First-principles data

SrAl2S4 (strontium aluminum sulfide) [Cccm, orthorhombic] / r²SCAN / rms vibrational amplitude of strontium along a single axis at T = 298 K 0.113 Å / rms vibrational amplitude of aluminum along a single axis at T = 298 K 0.097 Å / rms vibrational amplitude of sulfur along a single axis at T = 298 K 0.102 Å
intermetallic CaCo2Ga3 [Cmcm, orthorhombic] / r²SCAN / rms vibrational amplitude of calcium along a single axis at T = 298 K 0.110 Å / rms vibrational amplitude of cobalt along a single axis at T = 298 K 0.077 Å / rms vibrational amplitude of gallium along a single axis at T = 298 K 0.087 Å
ordered Ga0.25Al0.75As [P-43m, cubic] / r²SCAN / rms vibrational amplitude of gallium along a single axis at T = 298 K 0.092 Å / rms vibrational amplitude of aluminum along a single axis at T = 298 K 0.090 Å / rms vibrational amplitude of arsenic along a single axis at T = 298 K 0.084 Å
AgGaSnS4 (silver gallium tin sulfide) [I-4, tetragonal] / r2SCAN+rVV10 / rms vibrational amplitude of silver along a single axis at T = 298 K 0.161 Å / rms vibrational amplitude of gallium along a single axis at T = 298 K 0.118 Å / rms vibrational amplitude of tin along a single axis at T = 298 K 0.109 Å / rms vibrational amplitude of sulfur along a single axis at T = 298 K 0.122 Å
Ba3Zn5In2O11 (barium zinc indium oxide) [F-43m, cubic] / r²SCAN / rms vibrational amplitude of barium along a single axis at T = 298 K 0.097 Å / rms vibrational amplitude of zinc along a single axis at T = 298 K 0.083 Å / rms vibrational amplitude of indium along a single axis at T = 298 K 0.073 Å / rms vibrational amplitude of oxygen along a single axis at T = 298 K 0.091 Å
SmRhSn [P-62m] / r²SCAN / rms vibrational amplitude of samarium along a single axis at T = 298 K 0.090 Å / rms vibrational amplitude of rhodium along a single axis at T = 298 K 0.095 Å / rms vibrational amplitude of tin along a single axis at T = 298 K 0.089 Å
SbO2F [C2/c, monoclinic] / r²SCAN / rms vibrational amplitude of antimony along a single axis at T = 298 K 0.059 Å / rms vibrational amplitude of oxygen along a single axis at T = 298 K 0.085 Å / rms vibrational amplitude of fluorine along a single axis at T = 298 K 0.091 Å
PrRu2P2 (praseodymium ruthenium phosphide) [I4/mmm, tetragonal] / r²SCAN / rms vibrational amplitude of praseodymium along a single axis at T = 298 K 0.088 Å / rms vibrational amplitude of ruthenium along a single axis at T = 298 K 0.082 Å / rms vibrational amplitude of phosphorus along a single axis at T = 298 K 0.085 Å
intermetallic CaZn11 [I4_1/amd, tetragonal] / r²SCAN / rms vibrational amplitude of calcium along a single axis at T = 298 K 0.097 Å / rms vibrational amplitude of zinc along a single axis at T = 298 K 0.099 Å
LaPdAs [P63/mmc] / r²SCAN / rms vibrational amplitude of lanthanum along a single axis at T = 298 K 0.087 Å / rms vibrational amplitude of palladium along a single axis at T = 298 K 0.100 Å / rms vibrational amplitude of arsenic along a single axis at T = 298 K 0.095 Å
Rh2O3 (rhodium oxide) [Pbcn, orthorhombic] / r²SCAN / rms vibrational amplitude of rhodium along a single axis at T = 298 K 0.046 Å / rms vibrational amplitude of oxygen along a single axis at T = 298 K 0.059 Å
Sr6FeIr2O12 [C2/m] / r2SCAN+U / rms vibrational amplitude of strontium along a single axis at T = 298 K 0.082 Å / rms vibrational amplitude of iron along a single axis at T = 298 K 0.064 Å / rms vibrational amplitude of iridium along a single axis at T = 298 K 0.052 Å / rms vibrational amplitude of oxygen along a single axis at T = 298 K 0.095 Å